Simulation summary

At the HSE06 + spin-orbit coupling level, hole carriers in scheelite-type ThGeO₄ shows a Seebeck coefficient (1e+18 cm⁻³ doping, 300 K) of 737 μV K⁻¹, a Seebeck coefficient (1e+19 cm⁻³ doping, 300 K) of 539 μV K⁻¹, a Seebeck coefficient (1e+20 cm⁻³ doping, 300 K) of 344 μV K⁻¹ and a Seebeck coefficient (1e+21 cm⁻³ doping, 300 K) of 164 μV K⁻¹.

At the r2SCAN + spin-orbit coupling level, electrons in Sc2Mo3O12 [Pbcn] shows a Seebeck coefficient (1e+18 cm⁻³ doping, 300 K) of -612 μV K⁻¹, a Seebeck coefficient (1e+19 cm⁻³ doping, 300 K) of -414 μV K⁻¹, a Seebeck coefficient (1e+20 cm⁻³ doping, 300 K) of -218 μV K⁻¹ and a Seebeck coefficient (1e+21 cm⁻³ doping, 300 K) of -58 μV K⁻¹.

According to r2SCAN + spin-orbit coupling, hole carriers in CrO₂F₂ [P2₁/c] (remark: The holes are so heavy that they may hop rather than move in bands, which the calculation assumes) has a Seebeck coefficient (1e+18 cm⁻³ doping, 300 K) of 827 μV K⁻¹, a Seebeck coefficient (1e+19 cm⁻³ doping, 300 K) of 628 μV K⁻¹, a Seebeck coefficient (1e+20 cm⁻³ doping, 300 K) of 430 μV K⁻¹ and a Seebeck coefficient (1e+21 cm⁻³ doping, 300 K) of 230 μV K⁻¹.

At the r2SCAN + spin-orbit coupling level, hole carriers in GeAsS [Pnna] shows a Seebeck coefficient (1e+18 cm⁻³ doping, 300 K) of 608 μV K⁻¹, a Seebeck coefficient (1e+19 cm⁻³ doping, 300 K) of 414 μV K⁻¹, a Seebeck coefficient (1e+20 cm⁻³ doping, 300 K) of 245 μV K⁻¹ and a Seebeck coefficient (1e+21 cm⁻³ doping, 300 K) of 116 μV K⁻¹.